First-principles data

Calculations on Ca2PdAg(1 0 3) surface in No. 123 with r²SCAN yield a surface energy γ of 0.8 J m-2. With r2SCAN+rVV10, we obtain for Cu2HgGeTeSe3 in Cm a ρ of 6.58 g/cc, an E_hull (compound itself excluded from the hull) of 25 meV atom⁻¹ and an atomisation energy per atom of 3.20 eV/atom. With r²SCAN, we obtain for Sr4Zr3O10 in No. 42 an E_form of -3.5 eV/atom. Calculations on HfTaN3 in No. 62 with HSE06 yield a magnetic moment per atom of 0.0 μ_B/atom.